Computed values

With HSE06 on r2SCAN geometries, we obtain for a Ga atom (neighbours O at 1.83, 1.86 and 1.91 Å; nearest metal Ga at 3.18 Å; 2.68 Å from the defect) with the most spin in its sphere at an O vacancy holding one H (charge 0; as H on metal; the missing O was bonded to 2 Ga and 1 Zn; nearest metals Zn at 1.7 Å, Ga at 1.7 Å, Ga at 2.7 Å, Ga at 3.6 Å and In at 3.8 Å) in amorphous InGaZnO4 of low density (4.75 g/cm³) (remark: not checked against measurements; a learned potential made the glass; it may ionize in a larger cell; this method's Ga and In couplings were 30 to 70% too small in two measured radicals; the isotropic part lacks core polarization; this form is never the stable one in HSE06) an A<sub>iso</sub>(⁶⁹Ga) of 1968 MHz, a ⁶⁹Ga principal hyperfine coupling (smallest in magnitude) of 1912 MHz, an intermediate-magnitude principal value of the ⁶⁹Ga hyperfine tensor of 1913 MHz and a principal ⁶⁹Ga hyperfine coupling constant of largest magnitude of 2078 MHz. Calculations on HfO<sub>2</sub> + 12.5 at.% Nd (cation basis), orthorhombic Pbca, antipolar, with 3.12% of O sites empty to balance the dopant charge (fully relaxed, single Hf<sub>28</sub>Nd<sub>4</sub>O<sub>62</sub> SQS) with DFT-PBEsol (remark: not checked against measurements) yield a shortest pseudocubic lattice parameter of 5.073 angstrom, a median of the three pseudocubic lattice parameters of 5.132 angstrom and a longest pseudocubic axis of 5.232 angstrom. With DFT-r2SCAN, we obtain for an oxygen divacancy in m-hafnium(IV) oxide (-2 charge state, on the oxygen site with 4 hafnium neighbors between 2.14 and 2.25 Å) (remark: such values missed their lab check, which had only other elements; the ground state's spin is unsure; the frozen core may make Hf's shifts 10 to 20% too large) an initial-state contribution to the Hf 4f XPS binding-energy shift from the pristine crystal, averaged over 2 atoms 1.6 Å from the defect centre of -1.48 eV, an initial-state contribution to the Hf 4f XPS binding-energy shift from the pristine crystal, averaged over 2 atoms 2.8 Å from the defect centre of -1.06 eV and an initial-state contribution to the Hf 4f XPS binding-energy shift from the pristine crystal, averaged over 2 atoms 3.3 Å from the defect centre of -0.53 eV. With PBEsol ΔSCF on r2SCAN+rVV10 geometries, we obtain for an Al atom (bonded to C, and to 2 O of the surface) of intact adsorbed AlMe on hydroxylated (0001) surface of α-Al<sub>2</sub>O<sub>3</sub> with a bridging OH density of 15.3 nm⁻² (coverage = 0.73/nm2) (remark: not checked against measurements; at best metastable, as a reacted form is lower; a bond of the surface opens) a core-level Al 2p3/2 binding-energy shift (relative to Al bonded to C in gaseous AlMe) of -4.79 eV. With DD-r2SCAN + one-dimensional multiphonon theory with HSE06 coupling, we obtain for a carbon dopant on a silicon site in α-quartz silicon(IV) oxide (μ<sub>tot</sub>(q = +1) = 1 μB, μ<sub>tot</sub>(q = 0) = 0 μB) (remark: one vibration describes it poorly; the carrier changes its orbital on the way; from an extrapolated curve; near or past the s-wave limit, so it only shows fast capture; such values missed their lab check badly, and real capture can be far faster) a direct MPE hole capture cross section at 300 K (initial charge 0) of 2.5e-14 cm². With r2SCAN-D4//ωB97X-D3(BJ), we obtain for the gas-phase dissociative electron attachment e⁻ + HfH(NMe2)3 → HfH(NMe2)2⁻ + NMe2 (remark: not checked against measurements) a thermochemical threshold at 0 K of 4.02 eV. With DFT-r2SCAN, we obtain for an O atom (bonded to 3 Ga; 3.83 Å from the defect) at interstitial H (charge -1; as a hydroxyl; nearest metals Zn at 2.3 Å, Ga at 2.4 Å, Ga at 2.4 Å, In at 2.8 Å and In at 2.9 Å) in a-InGaZnO (In:Ga:Zn = 2:2:1) (remark: such values missed their lab check; a learned potential made the glass; it may ionize in a larger cell; metals trap two of the electrons, and in HSE06 such forms are almost never as stable as charge +1) a ¹⁷O NMR quadrupolar coupling parameter C_Q of 4.69 MHz and a η (EFG) of 0.74. With r2SCAN+rVV10, we obtain for a V atom substituting for W in a free-standing 2H-WSe<sub>2</sub> monolayer at +2% biaxial strain (remark: a lower bound, as the guest's own compounds aren't counted; not checked against measurements) a formation energy of the neutral defect under W-rich conditions, with μ_V referenced to bcc V of -0.35 eV and a formation energy of the neutral defect under Se-rich conditions, with μ_V referenced to bcc V of -1.94 eV. With r2SCAN+rVV10, we obtain for the reaction C2H5* → H* + C2H4(g) (β-hydride elimination; the group's β H atom goes to a surface Ge atom that is two bonds from its site) at the two atoms of one dimer (Ge-C2H5 and Ge-H) on Ge-terminated Si(001)-(2×1), clean apart from the reaction site, with Ge as the top atomic layer (2.36 nm² surface cell) (remark: not checked against measurements; a state with two lone dangling bonds may have a lower, spin-polarized form) a reaction energy to the adsorbed products, before desorption of 1.31 eV. With DFT-r2SCAN, we obtain for an O atom (bonded to 2 In and 1 Ga; to 2 In, 1 Ga and 1 Zn without the defect; 3.49 Å from the defect) at interstitial H (charge -1; as a hydroxyl; nearest metals Ga at 2.3 Å, In at 2.4 Å, In at 2.6 Å, Zn at 2.7 Å and In at 2.7 Å) in a-InGaZnO (In:Ga:Zn = 4:1:1) (remark: not checked against measurements; a learned potential made the glass; metals trap two of the electrons, and in HSE06 such forms are almost never as stable as charge +1; without the cell's charged background, about 0.2 eV higher per unit of positive charge; with the core hole its sign may differ) an initial-state O 1s binding energy relative to the average for oxygen in the defect-free film of -0.23 eV and an initial-state contribution to the O 1s binding energy shift, referenced to the same atom with no defect present of -0.60 eV. With rev-vdW-DF2, we obtain for the band of the Si-H stretch of SiH bonded to three Si (one mode per cell) at the reacting site after the step SnH4(g) → SnH3* + H* (at the two atoms of one dimer (bare Si and bare Si)) on clean Si(001)-2×1 (2.4 nm² cell) (remark: the product may have lower forms) a mean bond length ⟨r⟩ of the stretching bonds of 1.506 angstrom. Calculations on Hf<sub>0.5</sub>Zr<sub>0.5</sub>O<sub>2</sub>:La,Al (P21/c monoclinic), La on 6.25% and Al on 6.25% of cation sites, compensating vacancies on 3.12% of O sites (fully relaxed, single Hf<sub>14</sub>Zr<sub>14</sub>La<sub>2</sub>Al<sub>2</sub>O<sub>62</sub> SQS) with r2SCAN+rVV10 (remark: not checked against measurements) yield a calculated bandgap (counting any defect levels) of 4.30 eV. Calculations on an isolated neutral Cr–In atom pair (energies in the center-of-mass system, collision at zero impact parameter, lowest state found) with scalar-relativistic r2SCAN (remark: not checked against measurements) yield a turning-point distance for a collision energy of 1 eV of 2.095 angstrom, a turning-point distance for a collision energy of 3 eV of 1.924 angstrom, a turning-point distance for a collision energy of 10 eV of 1.669 angstrom, a turning-point distance for a collision energy of 30 eV of 1.401 angstrom, a turning-point distance for a collision energy of 100 eV of 1.104 angstrom and a turning-point distance for a collision energy of 300 eV of 0.838 angstrom. Calculations on the gas-phase dissociation PdMe2 → PdMe + CH3 with PBE0-D3(BJ)//ωB97X-D3(BJ) (remark: not checked against measurements) yield a bond dissociation energy (BDE) at 0 K of 2.09 eV. With PBEsol on rescaled r2SCAN geometries, we obtain for F trapped at a vacancy of Si in Ni3Si in Pm-3m (remark: not checked against measurements; it has a very soft mode at the vacancy, so its vibrations are rough) a log10 of the vacancy concentration per host atom required to trap 50% of the F at 100 °C of -42.1, a log10 of the vacancy concentration per host atom required to trap 50% of the F at 400 °C of -24.2 and a log10 of the vacancy concentration per host atom required to trap 50% of the F at 800 °C of -16.0. Calculations on the gas-phase dissociative electron attachment e⁻ + In(hfac) → In + hfac⁻ (hfac: hexafluoroacetylacetonato) with r2SCAN-D4//ωB97X-D3(BJ) (remark: not checked against measurements) yield a thermochemical threshold at 0 K of 0.25 eV. Calculations on scandium-doped wurtzite GaN (4.17% of cation sites) (zero stress, single Ga<sub>46</sub>Sc<sub>2</sub>N<sub>48</sub> SQS, homogeneous polarization switching via the nonpolar h-BN-like phase) with r2SCAN+rVV10 (remark: not checked against measurements) yield a barrier height for polarization switching of 450.7 meV per formula unit and an energy difference between the reversed and initial states at fixed dopant positions of 0.0 meV per formula unit. With harmonic transition-state theory on r2SCAN+rVV10//rev-vdW-DF2, we obtain for splitting of BH<sub>2</sub>OC(CH<sub>3</sub>)(CHC(CH<sub>3</sub>)(O))* on Mo(111) into co-product adsorbates acetylacetonate (acac*) and BH<sub>2</sub>* (acac: acetylacetonate) (remark: the same calculation in rev-vdW-DF2 missed its lab check on barriers) a log10 of the rate constant of the forward reaction in s⁻¹ at 200 °C of 9.0, a log10 of the rate constant of the forward reaction in s⁻¹ at 300 °C of 9.6, a log10 of the rate constant of the forward reaction in s⁻¹ at 400 °C of 10.1, a log10 k<sub>b</sub> (s⁻¹ per site, unit coverages) at 300 °C of 1.9 and a log10 γ at 300 °C, γ = reaction probability per gas-surface collision of 0.0. With rev-vdW-DF2, we obtain for IrF<sub>3</sub> (iridium(III) fluoride) in R-3c, #167 a minimum F-F distance of 2.813 angstrom and a minimum F-Ir distance of 2.023 angstrom. Calculations on HfCl4 adsorbed on a full inhibitor layer of butanethiol (bound by BuSH + OH* → C4H9S* + H2O; 3.1 per nm²), less one molecule per cell, on amorphous Ta<sub>2</sub>O<sub>5</sub> with 4.7×10¹⁴ OH/cm² (surface cell area 1.27 nm², p = 10 Pa) with transition-state theory on optB88-vdW//r2SCAN+rVV10 (remark: not checked against measurements; one patch of a glass that a learned potential made; the slab has a lower form; with estimated vibrations) yield a log10 θ<sub>eq</sub> of the intact molecule at 250 °C, neglecting reactions of 0.0. With LAK + Boltzmann transport with a constant relaxation time, we obtain for CaAuGa in Pnma, #62 (r2SCAN-optimized geometry with lattice parameters b < a < c) (remark: the same calculation in r2SCAN missed its lab check on Hall coefficients for a constant mean free path; the mean Hall coefficient's sign depends on the scattering that is assumed) an ordinary Hall coefficient R<sub>0</sub> at 295 K in a weak field parallel to a (negative for electron-like carriers) of 4.86 ×10⁻¹⁰ m³/C, an ordinary R<sub>H</sub> at 295 K (H ∥ b, low-field limit, negative if electron-like) of -2.06 ×10⁻¹⁰ m³/C, an ordinary Hall coefficient R<sub>0</sub> in the low-field limit (T = 295 K, H ∥ c, negative for electrons) of 0.962 ×10⁻¹⁰ m³/C and an orientation-averaged normal Hall coefficient at 295 K (low field, negative for n-type conduction) of 1.25 ×10⁻¹⁰ m³/C. Calculations on an S atom (in C2H5S; bonded to C, and to 3 W of the surface) of the adsorbed product of the step EtSH → SEt* + H* (EtSH dissociates at a bond to H) on bare (110)-oriented tungsten surface (coverage = 0.88/nm2) with r2SCAN on r2SCAN+rVV10 geometries (remark: the product may have lower forms) yield an atoms-in-molecules (AIM) charge on S in the ground state of -0.71 e, a net Bader charge of the core-ionized sulfur atom, core-hole charge included of -0.61 e and a Bader electrons gained by the adsorbate upon core-hole creation (overestimates the charge transfer) of 0.77. Calculations on the gas-phase oxidative addition Ru(tmm)(CO)2 + HI → RuH(tmm)I(CO)2 (tmm: trimethylenemethane) with ωB97X-D3(BJ) yield a Ru Hirshfeld charge (first reactant) of 0.34 e, a bond distance d(I–H) (reactant 2, reacting bond) of 1.61 angstrom, a Mayer bond order of the second reactant's reacting iodine–hydrogen bond of 0.99 and a Hirshfeld partial charge on the I atom of the second reactant of -0.06 e. With transition-state theory on HSE06-D3(BJ)//r2SCAN+rVV10, we obtain for the reaction Ge-H* + BuSH → Ge-SBu* + H2 (BuSH = butanethiol) on H/Ge(100)-(2×1) at one H per dimer atom (surface cell area 1.28 nm², p = 10 Pa) (remark: r2SCAN+rVV10 missed its lab check on sticking probabilities) a log₁₀ of the net reaction rate per surface site (s⁻¹) at 150 °C, side reactions ignored of -15.3, a log₁₀ of the net reaction rate per surface site (s⁻¹) at 250 °C, side reactions ignored of -12.4, a log₁₀ of the net reaction rate per surface site (s⁻¹) at 350 °C, side reactions ignored of -10.5 and a log₁₀ of the net reaction rate per surface site (s⁻¹) at 450 °C, side reactions ignored of -9.0. With B2GP-PLYP-D3(BJ)//ωB97X-D3(BJ), we obtain for gaseous SiFCl2Br (name: bromodichlorofluorosilane) a vertical ionisation energy (VIE) of 11.47 eV and an adiabatic ionization energy of 11.03 eV. Calculations on C atoms dispersed at random in the lattice interstices of NiAl (nickel monoaluminide) in Pm-3m, #221 (concentration of 2.8 per 100 lattice sites, starting from the MLIP-selected site) with DFT-PBEsol (remark: the interstitials may not be on their most stable site; many interstitials left their starting site) yield a DOS at E<sub>F</sub> of 0.37 states/(eV atom). With DFT-r2SCAN, we obtain for Cu diffusion along the (21-31) twin boundary in hcp Ru (remark: this method missed its lab check) a migration energy of the substitutional copper–ruthenium vacancy complex along [-12-1-3] of 1.72 eV, a migration barrier of the pair of substitutional Cu and a vacancy on Ru sites (in the plane, perpendicular to [-12-1-3]) of 1.72 eV, a diffusion barrier of the Cu interstitial or interstitialcy along [-12-1-3] of 1.24 eV and a migration barrier of the Cu interstitial or interstitialcy (in the plane, perpendicular to [-12-1-3]) of 1.85 eV. Calculations on a surface Al atom (bonded to 6 Al, and to Cl of the adsorbate; 0.3 Å above the adsorbate-free surface's top heavy atom) beside intact adsorbed HfCl4 on bare (111)-oriented aluminum surface (coverage = 0.91/nm2) with RPBE ΔSCF on r2SCAN+rVV10 geometries (remark: its lab check passed, but had no case like this) yield an Al 2p3/2 BE (vs. E<sub>F</sub>, one-point calibration to experiment) of 73.16 eV and an aluminum 2p3/2 core-electron binding energy shift (ΔCEBE) from the same level in the substrate of 0.51 eV. With r2SCAN + spin-orbit coupling, we obtain for NbS3-HP in P21/m (r2SCAN structure, axes b < a < c) (remark: without dispersion, so weakly bound layers or chains may lie too far apart) a mean Fermi velocity v<sub>F</sub> of 4.83 ×10⁵ m/s. Calculations on the reaction CH2C(NH)NH2* → CH2C(N)NH2* + H* on Ni/Si-terminated NiSi(111) with RPBE//rev-vdW-DF2 (remark: not checked against measurements) yield a reaction energy with each species adsorbed separately of -0.39 eV. With r2SCAN+rVV10, we obtain for the removal of one surface atom as MgF2(g) on fluorinated MgO(111), with 13.1 bridging F per nm², after replacing 2.2 O per nm² by 2 F each (0.92 nm² cell) (remark: not checked against measurements; a rebuilt layer, which a real surface needn't reach; an upper bound) a removal energy at the easiest site found, with any ligands taken from the surface of 3.33 eV. With RPBE//rev-vdW-DF2, we obtain for CH<sub>4</sub> on Al-terminated θ-CuAl<sub>2</sub>(001) (remark: the same calculation in rev-vdW-DF2 missed its lab check) an adsorption energy, with more negative values meaning stronger binding of 0.05 eV.